## hydroxylated bixbyite-type In2O3(111) (3.4 bridging OH nm⁻²), band of the O-H stretch of hydrogen-bonded OH bonded to three In (one mode per cell) at the reacting site after the step O-H* + HfCl4 → O-HfCl3* + HCl, in-plane cell area of 1.8 nm²
rev-vdW-DF2 results
remark: the product may have lower forms
average length of the stretching bonds: 0.988 angstrom

## [RuO2(C2H3O2)(OH)(H2O)] in aqueous solution, trigonal bipyramidal, triplet, ligand bound by 1 carboxyl O; ligand, in any protonation state: acetate
B3LYP-D4/C-PCM with no outer waters results
O–H bond length for the most positively charged H: 0.975 angstrom
zero-point energy correction: 251.4 kJ mol⁻¹
CN of Ru: 5

## Si dangling bond (backed by three N) with the Si replaced by P, near the interface of Si3N4 on the polar faces of Al0.25Ga0.75N, N-face (000-1) Al0.25Ga0.75N/a-Si3N4 interface 2, 5.1 Å into the Si3N4
TASK results
remark: one site in one model; a metastable level in HSE06; the defect moves or rebonds away from this site; a nearby site is lower; a lower state of another sort isn't counted; the same calculation in HSE06 missed its lab check
defect transition level (+2/+1) above EV of Al0.25Ga0.75N: 1.10 eV

## interstitial H in amorphous In-Ga-Mg oxide (In:Ga:Mg = 1:1:1), 154-atom sample no. 2
HISS + transition-state theory with r²SCAN prefactors results
remark: a learned potential made the glass; the activation energy is too high, to judge by measurements on In-Ga-Zn oxides
activation energy of the defect's diffusivity at charge +1, 100 to 400 °C: 1.04 eV
log10 of the pre-exponential factor of the diffusion coefficient in cm²/s, q = +1, from 100 to 400 °C: -2.1

## ordered Hf0.5Zr0.5O2 (space group Pc), vacancy–H complex (v_O–H_i), O site, 2 Hf + 2 Zr neighbours at a mean 2.19 Å, net moment 0 μB at charge -1 and 1 μB at charge -2, metastable form at charge -2
DD-r²SCAN results
mass-weighted displacement ΔQ between charge states -1 and -2: 2.44 amu^½ Å
largest single-atom relaxation between charge states -1 and -2: 0.27 angstrom

## glassy HfF4, ligand transfer F* + Ga(CH3)3 → CH3* + GaF(CH3)2, which hands CH3 to a top Hf atom (originally bonded to 6 F), surface area of 1.39 nm² per cell
HSE06-D3(BJ)//r²SCAN+rVV10 results
remark: r2SCAN+rVV10 missed its lab check on barriers; a higher saddle may lie on the way; one site of one small amorphous model
E(TS) − E(adsorbed state): 0.05 eV
transition state energy with respect to the separated reactants: -0.85 eV
activation energy of the reverse reaction, measured from the adsorbed products: 0.05 eV

## adsorbate-free W(110), one impact of a neutral 25 eV O atom, at normal incidence, lateral offsets 0.87 Å from W at the top and 0.84 Å from W 2.1 Å down from the top, surface at 0 K, at F_max on the projectile
r²SCAN molecular dynamics results
remark: one trajectory, not a mean
force acting on the projectile: 89.3 eV/Å
distance r from the incident particle to the nearest W atom: 1.26 angstrom
depth of the impinging particle referenced to the topmost atom of the host (positive downwards): -0.80 angstrom
kinetic energy (KE) of the impinging particle: 13.88 eV

## alpha-quartz silica, Zr–Zr complex (ZrSi–ZrSi), charge +1, spin 1/2, about C1 symmetry, nucleus: Zr with 4 O at 1.91 to 2.10 Å, part of the defect, 2.1 Å from the atom with the most spin
PBEsol on HSE06 geometries results
remark: the isotropic part is numerically unsure by about 3 MHz; the isotropic part lacks core polarization
⁹¹Zr Fermi contact term A_iso: 13.0 MHz